Computed values

Within transition-state theory on HSE06-D3(BJ)//r2SCAN+rVV10, the reaction O-[C4H12NSi]* + HfCl4 → O-HfCl3* + [C4H12NSi]Cl at a full inhibitor layer of bis(dimethylamino)dimethylsilane (bound by SiMe2(NMe2)2 + H* → SiC4H12N* + C2H7N; 2.1 per nm²), less one molecule per cell, on amorphous SiO2 with 4.1 OH per 100 Å² of surface (cell footprint 1.45 nm², gas pressure set to 10 Pa) (remark: not checked against measurements; one patch of a glass that a learned potential made; the reference layer relaxed to a lower form; the slab has a lower form; with estimated vibrations) is found to have a decadic logarithm of the rate coefficient in s⁻¹ for reaction out of the adsorbed state at 250 °C of -4.9.
The reaction SiH4 → SiH3* + H* on amorphous Al2O3 with 7.2 OH per 100 Å² of surface (cell footprint 1.11 nm², gas pressure set to 10 Pa) was studied in transition-state theory on HSE06-D3(BJ)//r2SCAN+rVV10 (remark: r2SCAN+rVV10 missed its lab check on sticking probabilities; includes a surface proton's move; one patch of a glass that a learned potential made; the slab has a lower form; with estimated vibrations), where its decadic logarithm of the rate coefficient in s⁻¹ for reaction out of the adsorbed state at 250 °C equals 1.0.
Within transition-state theory on ωB97M-V//r2SCAN+rVV10, the reaction [C4H8O]* + Mo(CO)6 → [C4H8O]Mo(CO)5* + CO at a full inhibitor layer of butanal (bound by butanal → C4H8O*; 0.9 per nm²) on a-Si3N4 with 4.3 NH2/nm² and 4.3 NH/nm² (cell footprint 1.16 nm², gas pressure set to 10 Pa) (remark: not checked against measurements; a higher saddle may lie on the way; from a constrained structure, not a true saddle; its edge-sharing tetrahedra may be unusually reactive; one patch of a glass that a learned potential made; the slab has a lower form; with estimated vibrations) is found to have a decadic logarithm of the rate coefficient in s⁻¹ for reaction out of the adsorbed state at 250 °C of -12.9.
The reaction Ru(EtCp)2 → Ru(EtCp)* + EtCp* (Ru(EtCp)2 = bis(ethylcyclopentadienyl)ruthenium) on H-terminated Ru(0001) with one H atom in every fcc hollow (cell footprint 1.01 nm², gas pressure set to 10 Pa) was studied in transition-state theory on rev-vdW-DF2//r2SCAN+rVV10 (remark: this method missed its lab check on sticking probabilities; another reaction may be faster; crowded by its periodic images; the saddle may be that of another motion; with estimated vibrations), where its decadic logarithm of the rate coefficient in s⁻¹ for reaction out of the adsorbed state at 250 °C equals -7.1.
Within transition-state theory on optB88-vdW//r2SCAN+rVV10, the reaction HfCpCl3 → HfCl3* + C5H5* (HfCpCl3 = trichloro(cyclopentadienyl)hafnium) at a full inhibitor layer of aniline (bound by aniline → C6H6N* + ½ H2; 5.4 per nm²), less one molecule per cell, on Cu (111), bare (cell footprint 1.48 nm², gas pressure set to 10 Pa) (remark: not checked against measurements; the top may be a constrained point on the way into the layer; with estimated vibrations) is found to have a decadic logarithm of the rate coefficient in s⁻¹ for reaction out of the adsorbed state at 250 °C of -12.3.
The reaction O-H* + HfCp2Me2 → O-Hf(C5H5)Me2* + CpH (HfCp2Me2 = bis(cyclopentadienyl)dimethylhafnium) at a full inhibitor layer of bis(dimethylamino)dimethylsilane (bound by SiMe2(NMe2)2 + H* → SiC4H12N* + C2H7N; 1.7 per nm²), less one molecule per cell, on amorphous HfO2 with 6.7 OH per 100 Å² of surface (cell footprint 1.19 nm², gas pressure set to 10 Pa) was studied in transition-state theory on ωB97M-V//r2SCAN+rVV10 (remark: not checked against measurements; from a constrained structure, not a true saddle; one patch of a glass that a learned potential made; with estimated vibrations), where its decadic logarithm of the rate coefficient in s⁻¹ for reaction out of the adsorbed state at 250 °C equals -9.9.
Within transition-state theory on rev-vdW-DF2//r2SCAN+rVV10, the reaction Hf(NMe2)4 → Hf(NMe2)3* + NMe2* (Hf(NMe2)4 = tetrakis(dimethylamido)hafnium) at a full inhibitor layer of acetic acid (bound by AcOH → C2H3O2* + ½ H2; 7.4 per nm²), less one molecule per cell, on W (110), bare (cell footprint 1.48 nm², gas pressure set to 10 Pa) (remark: not checked against measurements; from a constrained structure, not a true saddle; the inhibitors move aside, over an unknown barrier; with estimated vibrations) is found to have a decadic logarithm of the rate coefficient in s⁻¹ for reaction out of the adsorbed state at 250 °C of -30.8.
The reaction SiH4 → SiH3* + H* (opening one of the surface's Si-Si bonds) on Si(100)-(2×1):Cl with one Cl per dimer atom (cell footprint 1.18 nm², gas pressure set to 10 Pa) was studied in transition-state theory on ωB97M-V//r2SCAN+rVV10 (remark: r2SCAN+rVV10 missed its lab check on sticking probabilities; with estimated vibrations), where its decadic logarithm of the rate coefficient in s⁻¹ for reaction out of the adsorbed state at 250 °C equals -13.9.
Within transition-state theory on rev-vdW-DF2//r2SCAN+rVV10, the reaction RuCp2 → C10H9Ru* + H* (by C-H scission, on the surface's metal atoms; RuCp2 = bis(cyclopentadienyl)ruthenium) at a full inhibitor layer of acetic acid (bound by AcOH → C2H3O2* + ½ H2; 5.6 per nm²) on clean TiN(100) (cell footprint 1.78 nm², gas pressure set to 10 Pa) (remark: not checked against measurements; from a constrained structure, not a true saddle; with estimated vibrations) is found to have a decadic logarithm of the rate coefficient in s⁻¹ for reaction out of the adsorbed state at 250 °C of -35.2.
Within transition-state theory on optB88-vdW//r2SCAN+rVV10, the reaction O-H* + Ru(tmm)(CO)3 → O-Ru(CO)3(tmm·H)* (Ru(tmm)(CO)3 = tricarbonyl(trimethylenemethane)ruthenium) at a full inhibitor layer of 3-hexyne (bound by hexyne + H* → C6H11*; 2.8 per nm²) on Cu2O(100) with 5.6 bridging OH per nm² (a model of copper's native oxide) (1.43 nm² cell, gas at 10 Pa) (remark: not checked against measurements; with estimated vibrations) is found to have a decadic logarithm of the rate coefficient in s⁻¹ for reaction out of the adsorbed state at 250 °C of -15.9.
Within transition-state theory on rev-vdW-DF2//r2SCAN+rVV10, the reaction [C5H4N]* + Ru(EtCp)2 → EtCp* + [C5H4N]Ru(EtCp)* (Ru(EtCp)2 = bis(ethylcyclopentadienyl)ruthenium) at a full inhibitor layer of pyridine (bound by pyridine → C5H4N* + ½ H2; 4.6 per nm²) on Mo (110), bare (cell footprint 1.54 nm², gas pressure set to 10 Pa) (remark: not checked against measurements; from a constrained structure, not a true saddle; with estimated vibrations) is found to have a decadic logarithm of the rate coefficient in s⁻¹ for reaction out of the adsorbed state at 250 °C of -43.8.
The reaction O-[C4H12NSi]* + Ru(EtCp)2 → O-Ru(EtCp)* + [C4H12NSi]EtCp* (Ru(EtCp)2 = bis(ethylcyclopentadienyl)ruthenium) at a full inhibitor layer of bis(dimethylamino)dimethylsilane (bound by SiMe2(NMe2)2 + H* → SiC4H12N* + C2H7N; 2.3 per nm²), less one molecule per cell, on hydroxylated (-111) surface of monoclinic ZrO2, with 4.5 bridging OH groups per nm² (cell footprint 1.33 nm², gas pressure set to 10 Pa) was studied in transition-state theory on HSE06-D3(BJ)//r2SCAN+rVV10 (remark: not checked against measurements; from a constrained structure, not a true saddle; with estimated vibrations), where its decadic logarithm of the rate coefficient in s⁻¹ for reaction out of the adsorbed state at 250 °C equals -57.1.
The reaction O-H* + Hf(NMe2)4 → O-Hf(NMe2)3* + HNMe2 (Hf(NMe2)4 = tetrakis(dimethylamido)hafnium) at a full inhibitor layer of butylphosphonic acid (bound by BuPO3H2 + OH* → PC4H10O3* + H2O; 3.4 per nm²) on amorphous TiO2 with 4.1 OH per 100 Å² of surface (cell footprint 1.46 nm², gas pressure set to 10 Pa) was studied in transition-state theory on HSE06-D3(BJ)//r2SCAN+rVV10 (remark: not checked against measurements; from a constrained structure, not a true saddle; one patch of a glass that a learned potential made; with estimated vibrations), where its decadic logarithm of the rate coefficient in s⁻¹ for reaction out of the adsorbed state at 250 °C equals -53.6.